Simulation summary

crystal  symmetry  system  functional  remark  net magnetic moment of the simulation cell (spin only) [μ_B]  largest single-site spin moment (m_max) [μ_B]
Lu₂NbVO₈  I4̄, No. 82  Eu at the Lu position (Eu_Lu) (site 2 of 2), 1 in 4  DFT-PBEsol  -  6  5.936
MgZnO2  R-3m  Au substituting for Zn, under -1.5% of biaxial strain in the (0001) plane ({111} on the underlying cubic axes), 25% Au  DFT-PBEsol  -  0.920  0.426
ordered Sc₀.₅In₀.₅N  C2/m, No. 12  neutral Sc vacancy (V_Sc), 32-atom cell  r²SCAN+rVV10  doubtful  2.958  0.316
BAlAs₂  P4̄m2, No. 115  neutral As vacancy (V_As), 32-atom cell  DFT-PBE  -  1  0.062
ordered Ge₀.₇₅Si₀.₂₅  P3m1, No. 156  neutral Ge vacancy (V_Ge) (site 4 of 9), 36-atom cell  DFT-r2SCAN  doubtful: the moment doesn't fit the electron count, so bands are partly filled on this k-mesh  0.600  0.183
ordered Sc₀.₅Al₀.₅N  R3m, No. 160  neutral Al self-interstitial (Alᵢ), 28-atom cell  DFT-r2SCAN  doubtful: the moment doesn't fit the electron count, so bands are partly filled on this k-mesh  1.946  0.216
Cs2ScAgCl6  Fm-3m  neutral Cs vacancy, 30-atom cell  AM05  -  1  0.124
tetragonal BaO2  I4/mmm  Na substituting for Ba, 1 in 8  vdW-DF2  -  0.996  0.096